Calculated properties

orthorhombic RhSi (#62), rearranged defect that started as C on the Rh site | DFT-PBEsol (remark: not checked against measurements; a host atom left its site as it relaxed) | defect formation energy relative to the lowest-energy C site at the Rh-rich limit where a native defect becomes spontaneous: 3.71 eV | defect formation energy relative to the lowest-energy C site at the Si-rich limit where a native defect becomes spontaneous: 0.00 eV | E<sub>f</sub> − E<sub>f</sub>,min for C sites at mid-range chemical potentials: 0.69 eV
hexagonal La<sub>2</sub>O<sub>3</sub>, N-N pair (N<sub>O</sub>–N<sub>O</sub>), charge +4, at a 4-fold site of O, Ci but nearly C2h symmetry, local vibrational mode: the only one, mainly a stretch of N-N | DFT-r2SCAN | proportion of the vibrational mode's kinetic energy carried by one atom of the defect's nitrogen pair: 0.50 | mode kinetic energy fraction on the second of the defect's two N atoms: 0.50 | vibration angle from the c-axis for the other defect N atom: 52 deg
[Ti(C<sub>3</sub>H<sub>5</sub>O<sub>3</sub>)(OH)(H<sub>2</sub>O)<sub>3</sub>]2+ cation in aqueous media, octahedral, singlet, ligand bound by 1 alcohol O and 1 carboxyl O, protonated at carboxyl O; ligand, in any protonation state: L-lactate | ωB97M-V/SMD//B3LYP-D4 with 12 explicit outer waters | total outer-water charge (IAO): 0.79 e
free-standing (101) slab of tetragonal (P42/nmc) HfO<sub>2</sub> with 6 cation layers, indexed on a 3.6 × 3.6 × 5.2 Å cell, with 2 H2O taken up on each face, doped with 1 Ti for Hf per 45 Å² cell, dopants in the second cation layer at the face with the lower vacuum level before doping | PBEsol on r2SCAN+rVV10 geometries (remark: not checked against measurements; the doped film is only metastable) | solution energy relative to rutile TiO<sub>2</sub> and monoclinic HfO<sub>2</sub>: -0.021 eV per Ti
amorphous gallium zinc oxide with an atomic Ga:Zn ratio of 2:1, O atom (bonded to 2 Ga and 1 Zn; 3.67 Å from the defect) at an O vacancy (charge +2; the missing O was bonded to 2 Ga and 1 Zn; nearest metals Zn at 1.8 Å, Ga at 2.1 Å, Ga at 2.6 Å, Zn at 3.0 Å and Ga at 3.3 Å) | HSE06 on r2SCAN geometries (remark: such values missed their lab check; a learned potential made the glass) | nuclear quadrupole coupling constant C_Q of ¹⁷O: 2.34 MHz
cubic BN (F-43m) doped with Si on 3.12% of the B sites (2.7×10²¹ cm⁻³), periodically repeated neutral dopants, lattice constants fixed at the undoped r2SCAN values, no SOC | HSE06 on r2SCAN geometries (remark: not checked against measurements) | E<sub>F</sub> relative to the CB edge (undoped host, rigid bands, equal number of added electrons): 0.762 eV | density of states at E<sub>F</sub> with the host bands unperturbed and E<sub>F</sub> shifted to give the same electron concentration: 5.7e+21 per eV per cm³
4H-SiC, Al-Cl pair (Al<sub>Si</sub>–Cl<sub>C</sub>), 4H polytype, charge +2, on the Si site with 4 C at 1.88 to 1.89 Å and the C site with 4 Si at 1.89 Å, atom: Al with 3 C at 1.91 Å and 1 Cl at 2.38 Å, part of the defect | r2SCAN ΔSCF (remark: such values missed their lab check, which had only other elements) | Al 2p core-level shift with respect to Al_Si in the -1 charge state: 1.98 eV | Al 2p BE shift due to initial-state effects, relative to the Al-on-Si defect at q = -1: 1.91 eV | final-state component of the Al 2p CLS (vs. Al_Si with q = -1): 0.07 eV
amorphous In-Ga-Zn oxide (In:Ga:Zn = 2:1:3), O atom (bonded to 3 In and 1 Zn; 2.86 Å from the defect) at an O vacancy (charge +2; the missing O was bonded to 3 In and 1 Ga; nearest metals In at 2.2 Å, In at 2.3 Å, In at 2.5 Å, Ga at 2.6 Å and Ga at 3.1 Å) | HSE06 on r2SCAN geometries (remark: such values missed their lab check; a learned potential made the glass) | nuclear quadrupole coupling constant C_Q of ¹⁷O: 4.60 MHz
the third intermediate in the aqueous cleavage of the Si-N bond of Si(NHSiH3)2(NH2)-NHSiH3 (a cluster model of silicon nitride) by HF with HCl, 3 further explicit waters, etchant at 1 mol/L, its parts already together, associative path; at this point: adduct | ωB97M-V/SMD//B3LYP-D4 | Si(central)–N(leaving) Wiberg index: 0.54 | intrinsic atomic orbital partial charge on the central silicon atom: 1.76 e | IAO charge on the leaving N: -0.97 e | Wiberg bond index (WBI) for the new Si-F bond: 0.45
c-In<sub>2</sub>O<sub>3</sub>, Au substituting for In (Au<sub>In</sub>), S<sub>6</sub> In site, q = 0, 1×10²⁰ defects/cm³, at 300 K within the relaxation time approximation | r2SCAN + T-matrix and Boltzmann transport (remark: this method missed its lab check) | cut-off frequency below which phonon modes account for 50% of the lattice heat conduction: 1.4 THz | MFP at the 50% point of the phonon thermal conductivity accumulation function: 120 nm
CoSi2 (Fm-3m), fluorite-type structure, in shear on (111) along [1-10], other stresses relaxed | DFT-PBEsol (remark: past the first instability in r2SCAN) | Cauchy shear stress τ under 14% shear deformation: 7.04 GPa | Cauchy shear stress τ under 17.5% shear deformation: 8.46 GPa | Cauchy shear stress τ under 21% shear deformation: 10.5 GPa | Cauchy shear stress τ under 24.5% shear deformation: 12.2 GPa | Cauchy shear stress τ under 28% shear deformation: 14.9 GPa | Cauchy shear stress τ under 31.5% shear deformation: 17.1 GPa
otherwise H-covered Ge0.875Sn0.125(001)-2×1, strained to the lattice of Ge (−1.9%), reaction Si2H6(g) → SiH3* + SiH3* (dissociative adsorption) at the two atoms of one dimer (bare Ge and bare Ge), 2.56 nm² cell | RPBE//r2SCAN+rVV10 (remark: not checked against measurements; one random arrangement of the alloy) | reactant adsorption energy (negative if bound): 0.22 eV | energy of the product relative to the separated reactants: -1.05 eV
amorphous oxide with a metal composition of In:Ga:Zn = 2:1:2, Ga atom (bonded to 4 O; 3.57 Å from the defect) (the higher in shift of 2 such) at an O vacancy (charge 0; the missing O was bonded to 2 In and 1 Zn; nearest metals In at 1.7 Å, In at 1.9 Å, Zn at 2.0 Å, Zn at 2.9 Å and Ga at 3.6 Å) | DFT-r2SCAN (remark: not checked against measurements; a learned potential made the glass; with the core hole its sign may differ) | initial-state chemical shift of the Ga 1s binding energy from its mean in the defect-free film: 0.28 eV | initial-state ΔBE(Ga 1s) vs. the same atom without the defect: 0.08 eV
zinc-blende SiGe, Sn-vacancy pair (Sn<sub>Ge</sub>–V<sub>Si</sub>), ordered alloy, q = 0, S = 1, ~C_3v | DD-PBE0 on HSE06 geometries (remark: the ground state is unsure; probably depends on the cell's size) | combined contribution of all germanium atoms to the net spin magnetisation: 1.17 electrons | combined contribution of all silicon atoms to the net spin magnetisation: 0.83 electrons | combined contribution of all tin atoms to the net spin magnetisation: 0.01 electrons
wurtzite AlN (#186), Ga-Ti pair (Ga<sub>Al</sub>–Ti<sub>Al</sub>), charge 0, spin 1/2, about C1 symmetry, nucleus: Al with 4 N at 1.86 to 1.90 Å, 3.17 Å from the atom with the most spin | DFT-HSE06 | e²qQ/h of ²⁷Al: 1.92 MHz | asymmetry of the EFG tensor: 0.54 | spin density integrated over the atom's Voronoi cell: 0.004 electrons | atomic s spin population ρ<sub>s</sub> (PAW sphere): 0.002 electrons | atomic p spin population ρ<sub>p</sub> (PAW sphere): 0.002 electrons
vacancy on the Ga site near the interface of Si<sub>3</sub>N<sub>4</sub> on both polar surfaces of Al<sub>0.25</sub>Ga<sub>0.75</sub>N, 5.8 Å from interface 1 toward the Al<sub>0.25</sub>Ga<sub>0.75</sub>N bulk, metal-polar (0001) Al<sub>0.25</sub>Ga<sub>0.75</sub>N/Si<sub>3</sub>N<sub>4</sub> boundary, bonds to 4 N | HISS (remark: one site in one model; the same calculation in HSE06 missed its lab check) | thermodynamic charge transition level ε(0/-1) referenced to the Al<sub>0.25</sub>Ga<sub>0.75</sub>N valence band maximum: 1.95 eV | thermodynamic charge transition level ε(-1/-2) referenced to the Al<sub>0.25</sub>Ga<sub>0.75</sub>N valence band maximum: 2.54 eV | thermodynamic charge transition level ε(-2/-3) referenced to the Al<sub>0.25</sub>Ga<sub>0.75</sub>N valence band maximum: 2.93 eV
γ-InSe (R3m) with Si on 6.25% of the In sites (1.1×10²¹ cm⁻³), bulk layered crystal, periodic array of neutral dopants, site beside 3 Se and 1 In (in its layer's upper half, along z), at the undoped r2SCAN+rVV10 lattice, site symmetry 3m, no spin-orbit coupling | r2SCAN on r2SCAN+rVV10 geometries (remark: the same calculation in HSE06 missed its lab check; another form is close in energy, and other methods may prefer it) | m*<sub>opt</sub> ∥ c (undoped host, rigid bands, same n): 0.401 m₀ | optical effective mass normal to c of the undoped host at the same electron density in the rigid-band approximation: 0.405 m₀
adsorbed SiCl<sub>4</sub> on Si-terminated NiSi<sub>2</sub>(111) carrying 15.6 pre-adsorbed Ni per nm², in-plane cell area 1.15 nm² | optB88-vdW//rev-vdW-DF2 (remark: the same calculation in rev-vdW-DF2 missed its lab check on clean surfaces; it binds differently on the clean surface) | coverage-induced change in adsorption energy from the clean surface (positive if weaker): -0.37 eV
adsorbed atomic H on Al-terminated Al<sub>3</sub>Ta(110) precovered with CH<sub>3</sub> at 8.6 × 10¹⁴ cm⁻², in-plane cell area 1.4 nm² | rev-vdW-DF2 (remark: an adsorbed state may be short-lived; the layer has a lower arrangement that the search missed) | minimum adsorbate–surface H–Ta distance: 1.81 Å
SiH<sub>2</sub>Br<sub>2</sub>(ads) → SiHBr<sub>2</sub>(ads) + H(ads) on Si-terminated Mo<sub>5</sub>Si<sub>3</sub>(110) | RPBE//rev-vdW-DF2 (remark: not checked against measurements) | surface reaction energy ΔE, each adsorbate in its own cell: -0.80 eV
amorphous In-Ga-Zn oxide (In:Ga:Zn = 2:3:1), O atom (bonded to 1 In and 2 Ga at 1.84 to 2.29 Å), defect-free, quenched sample 7 | DFT-r2SCAN (remark: such values missed their lab check; a learned potential made the glass) | nuclear quadrupole coupling constant C_Q of ¹⁷O: 5.59 MHz | asymmetry η<sub>Q</sub> of the quadrupole coupling tensor: 0.51
zircon-type HfSiO<sub>4</sub>, B-vacancy pair (B<sub>Si</sub>–V<sub>O</sub>), charge 0, Cs symmetry, local vibrational mode: the highest of 2 | DFT-r2SCAN | fraction of the mode's kinetic energy localized on the defect's B atom: 0.69 | mode kinetic energy fraction on O at 1.39 Å from the defect's B: 0.13 | proportion of the vibrational mode's kinetic energy carried by an O neighbour 1.40 Å away from the B of the defect (greater share of 2 such neighbours): 0.05 | fractional contribution to the mode's kinetic energy from the smaller contributor of 2 oxygen atoms 1.40 Å from the defect's boron: 0.05 | tilt of the defect B atom's oscillation direction away from the c-axis: 25 deg
NH<sub>2</sub>(ads) → NH(ads) + H(ads) on Al-terminated NiAl(100) | rev-vdW-DF2 (remark: not checked against measurements) | surface reaction energy ΔE, each adsorbate in its own cell: 0.34 eV
one additional N atom incorporated in an amorphous Ru<sub>50</sub>Ta<sub>50</sub> matrix, energetically preferred site at half saturation, equilibrated with an ideal N<sub>2</sub> gas reservoir, averaged over cells | DFT-r2SCAN (remark: not checked against measurements; a most stable site has a host atom moved to another place, and a lower one may have been missed; a learned potential made the glass) | gas pressure at 25 °C as log₁₀(p/bar): -60.3 | gas pressure at 100 °C as log₁₀(p/bar): -46.4 | gas pressure at 400 °C as log₁₀(p/bar): -21.7